DFT results

Within PBE, HfTaRu2 intermetallic [Fm-3m] (spin-unpolarized) is found to have a formation energy of -0.5 eV/atom.